Computed values

Sr₃PdP₄ (strontium palladium phosphide) (space group Immm), (010) facet, 13.6-Å-thick slab by DFT (r2SCAN) → DOS near EF (about ±0.2 eV) 0.361 states/eV per atom
Zr-Pd-Cu compound ZrPd₂Cu (space group Pmmn), (100) facet, 4.6-Å-thick slab by DFT-PBEsol → DOS near EF (about ±0.2 eV) 0.508 states/eV per atom
GaAl₃As₄ (gallium aluminum arsenide) (space group I4̄2m), point defect V_As⁰, 32-atom cell, chemical potentials of the pure elements by DFT-PBEsol (remark: doubtful) → ΔEf 3.65 eV
LaCoC (lanthanum cobalt carbide) (space group P2₁/c), (010) facet, 6.2-Å-thick slab by HSE12s+SOC → calculated band gap 0.16 eV
TaNbP₂ (tantalum niobium phosphide) (space group Pc), (010) facet, 9.4-Å-thick slab by DFT (r2SCAN) → CBM depth below vacuum 3.99 eV
Zn₃NiO₄ (zinc nickel oxide) (space group Cmmm) by DFT (r2SCAN) (remark: not the ground state) → GH 78.57 GPa, E_Hill 208.2 GPa, largest on-site spin moment 1.666 μB, Poisson's ratio (Voigt–Reuss–Hill average) 0.325, longitudinal wave velocity of the polycrystalline aggregate 6.618 km/s, transverse sound velocity vt of the polycrystalline aggregate 3.368 km/s
In2AlBSb4 (space group Pmm2), Be substituting for B, 1 in 4 by DFT (LDA) (remark: doubtful: it includes the strain energy of another functional's geometry) → substitution energy E_sub -1.54 eV
tetragonal Zn₃P₂, point defect Ti_Zn (site 1 of 3), 1 out of 24 by DFT (r2SCAN) → substitution energy E_sub -0.14 eV
SrMgZn₂F₈ (strontium magnesium zinc fluoride) (space group Cmmm) by PET-MAD-S 1.6 (machine-learned potential) → V/N 13.0 Å³/atom
Sc₂W₂C₃ (scandium tungsten carbide) (space group C2/m) by DFT (r2SCAN) → V/N 12.9 Å³/atom
Eu₂H₃Cl (space group P3̄m1), point defect V_Cl⁰, 24-atom host supercell by DFT-PBEsol → calculated energy separation between the highest filled and lowest empty states 0.000 eV
Mg₃Cd₂HgS₆ (magnesium cadmium mercury sulfide) (space group P3m1), point defect Ga_Hg, 1 out of 4 by M06-SX → calculated width of the largest electronic gap close to EF 2.129 eV, calculated energy separation between the highest filled and lowest empty states 0.000 eV